{"compound": "Si–N bond cleavage in SiF3-N(CH3)2 (a cluster model of SiCN) by HF in aqueous solution", "system": "with 3 extra explicit water molecules and 1 M etchant, via an associative route", "method": "LC-ωPBE-D3(BJ)/SMD//B3LYP-D4", "remark": "this method missed its lab check", "Gibbs energy of the reactant complex relative to the separated reactants (25 °C) [kJ/mol]": 31.9, "Gibbs energy of the first transition state relative to the separated reactants (Si-F forms and H transfer, 25 °C) [kJ/mol]": 51.3, "Gibbs energy of the first intermediate relative to the separated reactants (adduct, 25 °C) [kJ/mol]": 15.7, "Gibbs energy of the second intermediate relative to the separated reactants (adduct, 25 °C) [kJ/mol]": -61.3, "Gibbs energy of the third transition state relative to the separated reactants (Si-O forms, 25 °C) [kJ/mol]": -45.6, "Gibbs energy of the third intermediate relative to the separated reactants (adduct, 25 °C) [kJ/mol]": -81.0}
{"compound": "splitting of an acac ligand from adsorbed Cu(acac)2, giving adsorbed Cu(acac) and co-adsorbed acac, on the Al-terminated (001) surface of θ-CuAl2 precovered with 2.7 CH3CH(CH2)CH3 per square nanometre", "system": "1.83 nm² cell, acac: acetylacetonate", "method": "harmonic transition-state theory on rev-vdW-DF2", "remark": "this method missed its lab check on clean surfaces' barriers; the surface itself rearranges; the layer rearranges into a higher form than its reference, and a lower one may exist; it may split as it lands; the search may have missed a lower arrangement of the layer; may be too fast, as any rise to the separated fragments isn't counted", "log10 of the forward rate constant in s⁻¹ (200 °C)": 8.8, "log10 of the forward rate constant in s⁻¹ (300 °C)": 9.5, "log10 of the forward rate constant in s⁻¹ (400 °C)": 10.0}
{"compound": "amorphous 2:1:3 indium-gallium-zinc oxide", "system": "O atom (bonded to 2 In and 2 Zn at 2.00 to 2.16 Å), undefected host, quenched structure no. 7", "method": "r²SCAN with semicore states", "remark": "such values missed their lab check; a learned potential made the glass", "quadrupole coupling C_Q of ¹⁷O [MHz]": 2.93}
{"compound": "2H-WSe2", "space_group": "P63/mmc", "system": "Re-for-W substitution, spin-polarized, total moment 0 μB at charge state +1 and 1 μB at charge state 0", "method": "DD-r²SCAN", "remark": "such values missed their lab check", "vertical photoionization energy (electron release from charge 0) [eV]": 0.63, "vertical emission energy if radiative (hole capture at charge 0) [eV]": 0.81}